monoclinic ZrO2 (P21/c), Cl on O's site next to Nb on Zr's site, charge -2, on the O site with 3 Zr at 2.05 to 2.16 Å; DFT-r2SCAN (remark: such values missed their lab check, which had only other elements); ΔE$_{B}$(Zr 3d) w.r.t. perfect bulk (initial-state approx., 1 atom, 2.9 Å from defect center) -0.31 eV; initial-state Zr 3d core-level binding-energy shift relative to the perfect crystal (single atom 3.6 Å from the defect center, lower value of the 2 inequivalent sites at that distance) -1.60 eV; Zr 3d BE shift vs. defect-free bulk in the initial-state approximation (single atom 3.6 Å from the defect centre, higher-valued of 2 environments at this distance) -0.07 eV; ΔE$_{B}$(Zr 3d) w.r.t. perfect bulk (initial-state approx., 1 atom, 4.0 Å from defect center) -0.83 eV; ΔE$_{B}$(Zr 3d) w.r.t. perfect bulk (initial-state approx., 1 atom, 4.1 Å from defect center) -1.06 eV
ordered Hf$_{0.5}$Zr$_{0.5}$O$_{2}$ (Pc), titanium incorporated on the hafnium sublattice paired with magnesium incorporated on the hafnium sublattice, defect with net charge 0 in the polar orthorhombic polymorph, (001) planes occupied alternately by hafnium and zirconium; DFT-r2SCAN (remark: such values missed their lab check, which had only other elements); ΔE$_{B}$(Zr 3d) w.r.t. perfect bulk (initial-state approx., 1 atom, 4.5 Å from defect center) -0.11 eV; ΔE$_{B}$(Zr 3d) w.r.t. perfect bulk (initial-state approx., 1 atom, 4.9 Å from defect center) 0.38 eV